Computed values

formula	theory	remark	result
Pa-3 PdAs2(100) on P63/mmc YCuO2(11-22)	r²SCAN+rVV10 with HSE06 band edges	this method failed a lab check: a barrier's change between two metals on one substrate	electron barrier height 2.53 eV; hole barrier height 1.40 eV
Rh2Ge on SiGe(110)	r²SCAN with HSE06 band edges	-	electron barrier height 0.734 eV; hole barrier height 0.300 eV
P6/mmm CoSn(0001) on F-43m InSb(111)A	r²SCAN+rVV10 with HSE06 band edges	this method failed a lab check: a barrier's change between two metals on one substrate	electron barrier height -0.107 eV; hole barrier height 0.195 eV
Ta(111) [Im-3m]/AlF3(0001) [R-3c] interface, fit 4	r²SCAN+rVV10 with HSE06 band edges	this method failed a lab check: a barrier's change between two metals on one substrate	electron barrier height 3.31 eV; hole barrier height 7.44 eV
InGaAs2(001)–Ca interface	r²SCAN with HSE06 band edges	this method failed a lab check: a barrier's change between two contacts on one III–V crystal; this method failed a lab check: a barrier's change between two nitrides or other such compounds on Si or Ge	electron barrier height -0.417 eV; hole barrier height 0.936 eV
1L-MoSe2/RhTe2	r²SCAN+rVV10 with HSE06 band edges	this method failed a lab check: a barrier's change between two contacts, against spectra	electron barrier height 1.01 eV; hole barrier height 0.793 eV
Nb2B3(010) [Cmcm]/NaYS2(0001) [R-3m] interface	r²SCAN+rVV10 with HSE06 band edges	this method failed a lab check: a barrier's change between two metals on one substrate	electron barrier height 0.214 eV; hole barrier height 2.97 eV
Si(110)–Cr3Si interface	r²SCAN with HSE06 band edges	-	electron barrier height 0.372 eV; hole barrier height 0.747 eV
P63/mmc Ru(10-10) on P4/nmm SrHBr(001)	r²SCAN+rVV10 with HSE06 band edges	this method failed a lab check: a barrier's change between two metals on one substrate	electron barrier height 1.82 eV; hole barrier height 2.95 eV
Nb2B3(010) [Cmcm]/BaF2(110) [Fm-3m] interface	r²SCAN+rVV10 with HSE06 band edges	this method failed a lab check: a barrier's change between two metals on one substrate	electron barrier height 1.73 eV; hole barrier height 7.11 eV
YSi2(10-11) [P6/mmm]/Zn2PN3(100) [Cmc2_1] interface	r²SCAN+rVV10 with HSE06 band edges	this method failed a lab check: a barrier's change between two metals on one substrate	electron barrier height 1.64 eV; hole barrier height 2.57 eV
NbB2(10-11) [P6/mmm]/InGaAs2(100) [P-4m2] [zincblende (110)] interface	r²SCAN+rVV10 with HSE06 band edges	this method failed a lab check: a barrier's change between two metals on one substrate	electron barrier height -0.241 eV; hole barrier height 0.800 eV
FeCo(110) [Pm-3m]/Ag2SO4(011) [Fddd] interface	r²SCAN+rVV10 with HSE06 band edges	this method failed a lab check: a barrier's change between two metals on one substrate	electron barrier height 0.902 eV; hole barrier height 2.26 eV
Fm-3m HfN(100) on R3m BaTiO3(11-20)	r²SCAN+rVV10 with HSE06 band edges	this method failed a lab check: a barrier's change between two metals on one substrate	electron barrier height 0.199 eV; hole barrier height 3.47 eV
Pb(111) [Fm-3m]/HgCdTe2(112) [P-4m2] [zincblende (110)] interface	r²SCAN+rVV10 with HSE06 band edges	this method failed a lab check: a barrier's change between two metals on one substrate	electron barrier height -0.0980 eV; hole barrier height 0.530 eV
In(101) in contact with tetragonal zirconia-structured ZrO2(101)	r²SCAN+rVV10 with HSE06 band edges	-	electron barrier height 1.19 eV
Ir3Si(101) [I4/mcm]/YFeO3(110) [Pnma] interface	r²SCAN+rVV10 with HSE06 band edges	this method failed a lab check: a barrier's change between two metals on one substrate	electron barrier height 1.35 eV; hole barrier height 2.28 eV
TiRu(110) [Pm-3m]/Ca2Nb2O7(110) [Fd-3m] interface	r²SCAN+rVV10 with HSE06 band edges	this method failed a lab check: a barrier's change between two metals on one substrate	electron barrier height 0.471 eV; hole barrier height 2.46 eV
1L-GaTe/Ag(110)	r²SCAN+rVV10 with HSE06 band edges	this method failed a lab check: a barrier's change between two contacts, against spectra	electron barrier height 0.386 eV; hole barrier height 1.74 eV
1L-WSi2N4/CuZn(110)	r²SCAN+rVV10 with HSE06 band edges	this method failed a lab check: a barrier's change between two contacts, against spectra	electron barrier height 1.47 eV; hole barrier height 1.22 eV
Fm-3m Ag(111) on P2/c ScTaO4(010)	r²SCAN+rVV10 with HSE06 band edges	this method failed a lab check: a barrier's change between two metals on one substrate	electron barrier height 1.62 eV; hole barrier height 4.17 eV
Fm-3m Au(100) on Pnma SrCaSi(001), fit 4	r²SCAN+rVV10 with HSE06 band edges	this method failed a lab check: a barrier's change between two metals on one substrate	electron barrier height 0.409 eV; hole barrier height 0.433 eV
ZnS(001)–NiSi2 interface	r²SCAN with HSE06 band edges	this method failed a lab check: a barrier's change between two contacts on one III–V crystal; this method failed a lab check: a barrier's change between two nitrides or other such compounds on Si or Ge	electron barrier height 1.56 eV; hole barrier height 1.80 eV
1L-SnS/RuAl(110)	r²SCAN+rVV10 with HSE06 band edges	this method failed a lab check: a barrier's change between two contacts, against spectra	electron barrier height 0.997 eV; hole barrier height 1.14 eV
Cmcm ScGe(111) on R3m MoS2(0001), fit 2	r²SCAN+rVV10 with HSE06 band edges	this method failed a lab check: a barrier's change between two metals on one substrate	electron barrier height 0.379 eV; hole barrier height 1.03 eV
NbAs(001) [I4_1md]/Cu2CdGeTe4(001) [I-42m] interface	r²SCAN+rVV10 with HSE06 band edges	this method failed a lab check: a barrier's change between two metals on one substrate	electron barrier height 0.247 eV; hole barrier height 0.278 eV
Nb(110) [Im-3m]/AlInN2(100) [Pmc2_1] [wurtzite (11-20)] interface, fit 2	r²SCAN+rVV10 with HSE06 band edges	this method failed a lab check: a barrier's change between two metals on one substrate	electron barrier height 0.250 eV; hole barrier height 2.26 eV
In(101) [I4/mmm]/CaHI(001) [P4/nmm] interface	r²SCAN+rVV10 with HSE06 band edges	this method failed a lab check: a barrier's change between two metals on one substrate	electron barrier height 1.10 eV; hole barrier height 2.81 eV
Nb3Pt(110) [Pm-3n]/TiO2(101) [I4_1/amd] interface	r²SCAN+rVV10 with HSE06 band edges	this method failed a lab check: a barrier's change between two metals on one substrate	electron barrier height 0.158 eV; hole barrier height 3.43 eV
YSi(001) [Cmcm]/Sr2ZnN2(001) [I4/mmm] interface, fit 2	r²SCAN+rVV10 with HSE06 band edges	this method failed a lab check: a barrier's change between two metals on one substrate	electron barrier height 0.143 eV; hole barrier height 1.48 eV
Zr3O(0001) [R-3c]/MgBr2(0001) [P-3m1] interface	r²SCAN+rVV10 with HSE06 band edges	this method failed a lab check: a barrier's change between two metals on one substrate	electron barrier height 0.743 eV; hole barrier height 4.72 eV
MoP(10-11) [P-6m2]/AlPO4(0001) [P3_121] interface	r²SCAN+rVV10 with HSE06 band edges	this method failed a lab check: a barrier's change between two metals on one substrate	electron barrier height 3.81 eV; hole barrier height 4.03 eV